Calculated properties

amorphous InGaZnO4 of low density (4.75 g/cm³), O atom (bonded to 1 In and 2 Zn; 2.84 Å from the defect) at interstitial H (charge -1; as H on metal; nearest metals Zn at 1.7 Å, In at 1.9 Å, In at 3.4 Å, Zn at 3.5 Å and Ga at 3.5 Å)
functional: DFT (r2SCAN)
remark: such values missed their lab check; a learned potential made the glass; usually not the lowest form at this charge; includes a lasting rearrangement of the glass
quadrupole coupling C_Q of ¹⁷O: 4.21 MHz
field-gradient asymmetry η: 0.33